{"formula": "CoPtCu4", "sg": "P-3m1", "case": "(10-10) surface, 9.0 Å thin film", "xc": "optPBE-vdW", "workfunction [eV]": 4.95}
{"formula": "PtPd4Ni4", "sg": "I4/mmm", "case": "(100) surface, 8.0 Å thin film", "xc": "HSE06", "workfunction [eV]": 4.26}
{"formula": "IrSnS4", "sg": "C2/m", "case": "freestanding sheet, 4 monolayers", "xc": "r2SCAN+SOC", "workfunction [eV]": 6.43}
{"formula": "CaCu2GaGe", "sg": "Imm2", "case": "(100) surface, 12.0 Å thin film", "xc": "r2SCAN+SOC", "workfunction [eV]": 3.50}
{"formula": "CaCo2BP", "sg": "I4mm", "case": "(100) surface, 7.2 Å thin film", "xc": "v2-sregTM", "workfunction [eV]": 4.15}
{"formula": "TaSn3SSe7", "sg": "Pm", "case": "freestanding sheet, 2 monolayers", "xc": "r2SCAN", "workfunction [eV]": 5.36}
{"formula": "BaCuBiAs", "sg": "P4/nmm", "case": "(100) surface, 6.5 Å thin film", "xc": "LDA", "workfunction [eV]": 3.83}
{"formula": "BaZnIn4", "sg": "Cmcm", "case": "(110) surface, 4.5 Å thin film", "xc": "LDA", "workfunction [eV]": 3.10}
{"formula": "EuNiGe3", "sg": "I4mm", "case": "(100) surface, 6.4 Å thin film", "xc": "HSE06", "workfunction [eV]": 4.10}
{"formula": "Sn3Se4", "case": "Bi_{Sn} (site 1 of 2) in a sheet, on 1 of 12 sublattice sites", "xc": "HSE06", "remark": "doubtful: the cells may differ in a second way, such as a distortion that only some of them made, so their differences needn't come from the stated change", "workfunction [eV]": 5.20}
{"formula": "TiNb7", "sg": "I4/mmm", "case": "(100) surface, 4.6 Å thin film", "xc": "r2SCAN", "workfunction [eV]": 4.44}
{"formula": "HfNi4P2", "sg": "P4_2/mnm", "case": "(001) surface, 8.8 Å thin film", "xc": "PBEsol", "workfunction [eV]": 4.64}
{"formula": "Ni5AlSe2", "sg": "I4/mmm", "case": "sheet, 2 layers", "xc": "vdW-DF3-opt1", "workfunction [eV]": 4.94}
{"formula": "NiAuSnSb", "case": "(11-20) thin film, thickness: approx. 10 Å, indexing: ordered cell, substitution: In for outermost Sn", "xc": "r2SCAN", "workfunction [eV]": 4.59}
{"formula": "Ni2Zn2Ge", "sg": "P-3m1", "case": "(10-10) surface, 3.4 Å thin film", "xc": "HSE06", "remark": "doubtful", "workfunction [eV]": 4.33}
{"formula": "Cu3SbTe4", "sg": "Pmn2_1", "case": "(010) surface, 14.6 Å thin film", "xc": "PBEsol", "workfunction [eV]": 4.94}